formula	space group	system	method	remark	result
BiSb3SeTe5	Cm	-	PET-OMAD-S (machine-learned potential)	-	formation energy -0.17 eV/atom
TaV4	C2/m	(110) surface, 8.1 Å film	PBEsol	doubtful: it includes the strain energy of another functional's geometry	surface energy 2.68 J/m2
Pt2SnSi	Pmn21	-	LDA	-	density of states within about 0.2 eV of the Fermi level 0.284 states/eV per atom
TiGe3O8	Cmmm	N substituting for O (site 2 of 3), 1 in 16	PBEsol	doubtful	calculated widest gap near the Fermi level 0.713 eV
ordered Sn₀.₂₅Ge₀.₅Si₀.₂₅O₂	Imm2	-	PBEsol	-	electron effective mass 0.25 m_e
Mo2AsP	Pmn21	(100) surface, 9.9 Å film	PBE	-	density of states within about 0.2 eV of the Fermi level 0.657 states/eV per atom
TiAl₄	-	(100) film, slab thickness ca. 11 Å, Miller indices {210} in the underlying cubic lattice, Ag substitution at the outermost Al positions	PBE	-	mean distance to the nearest neighbour 2.680 Å; height between the outermost atoms 9.394 Å; distance from a replaced site to the nearest atom of the rest of the film 2.659 Å
LiBiF₆	R3̄	neutral interstitial lithium (Liᵢ), 32 atoms per supercell	HSE06@PBE	-	calculated widest gap near the Fermi level 5.502 eV; calculated gap between filled and empty levels 1.117 eV; net spin moment of the cell 0.986 μB; largest spin moment on one atom 0.201 μB
PbSi₃C₃Sn	Pm	-	PET-OMAD-S (machine-learned potential)	-	formation energy 0.27 eV/atom
LaY₃Al₄O₁₂	Im3̄m	-	SevenNet-0 (machine-learned potential)	-	formation energy -3.26 eV/atom
(112̄0) CoAgAs₂ surface	P3̄m1	film thickness 5.7 Å	SevenNet-l3i5 (machine-learned potential)	-	surface energy 0.89 J/m2
WMoSe3Te	P3m1	-	HSE06@PBE	-	calculated widest gap near the Fermi level 1.224 eV; calculated gap between filled and empty levels 1.224 eV